First-principles data

We ran rev-vdW-DF2 on Sr at the Y position (SrY) (next to 12 Ni and 4 Y) in Y$_3$Ni$_8$Ag [#160] (1 in 9) and found that its density of states within about 0.4 eV of the Fermi level is 0.847 states/eV per atom.
When Ir at the Ta position (IrTa) (6-fold site) in ε-TaN [#189] (1 in 18) is calculated with r2SCAN+rVV10 (remark: doubtful: it includes the strain energy of another functional's geometry), the substitution energy is 5.12 eV.
We ran rev-vdW-DF2 on a neutral N vacancy defect (VN) in Hf$_2$Ti$_2$C$_3$N [#166] (32-atom cell) and found that its density of states within about 0.4 eV of the Fermi level is 0.247 states/eV per atom.
When the NbPd$_2$(110) surface [#139] (7.1 Å film) is calculated with SevenNet-l3i5 (machine-learned potential), the surface energy is 1.17 J/m².
We ran DFT (LDA) on Y$_3$ScAl$_4$ [#229] and found that its density of states within about 0.4 eV of the Fermi level is 0.499 states/eV per atom.
We ran LAK on C11b Ti$_2$Pd and found that its density of states within about 0.4 eV of the Fermi level is 0.662 states/eV per atom.
When Zr5TaGe4 [P4/m] is calculated with DFT-r2SCAN, the lattice constant a is 7.084 Å and the lattice constant c is 3.772 Å.
When the Sc$_5$IrNi$_4$(110) surface [#123] (4.4 Å film) is calculated with DFT-PBEsol (remark: doubtful), the density of states within about 0.2 eV of the Fermi level is 0.776 states/eV per atom.
When Mg$_3$Au$_2$In$_4$ [#12] is calculated with DFT-r2SCAN, the density of states within about 0.4 eV of the Fermi level is 0.297 states/eV per atom.
When V$_4$CuNi$_3$ [#42] is calculated with N12, the computed band gap is 0.00 eV.
When the AgSn$_2$Bi(001) surface [#63] (17.1 Å film) is calculated with DFT (LDA) (remark: doubtful: it includes the strain energy of another functional's geometry), the surface energy is 0.64 J/m².
When Mn at the Al position (MnAl) in D03-ordered Fe$_3$Al (1 in 8) is calculated with DFT-PBEsol, the density of states within about 0.4 eV of the Fermi level is 1.100 states/eV per atom, the spin polarisation near the Fermi level is -3.13 %, the net spin moment of the cell is 45.48 μB and the largest spin moment on one atom is 2.442 μB.
We ran HISS on a (100) thin film of Sc$_3$SiSe (about 15 Å thick (on the ordered crystal's own axes), with Fe for the outermost Sc) and found that its magnetic moment is 0.19 μB per atom.
When Ag10FeCu5 [I4mm] (far pair) is calculated with DFT-PBEsol, the density of states within about 0.4 eV of the Fermi level is 0.485 states/eV per atom, the spin polarisation near the Fermi level is -41.01 %, the net spin moment of the cell is 5.773 μB and the largest spin moment on one atom is 2.970 μB.
When Bi substituting for Sb in Zr3Ti3GaSb2 [P-62m] (1 in 6) is calculated with DFT (LDA) (remark: doubtful: it includes the strain energy of another functional's geometry), the substitution energy is 0.94 eV.
We ran r2SCAN+D3(BJ) on Si at the As position (SiAs) in Ca$_4$AsS$_2$Cl [#139] (1 in 4) and found that its net spin moment of the cell is 1 μB and its largest spin moment on one atom is 0.440 μB.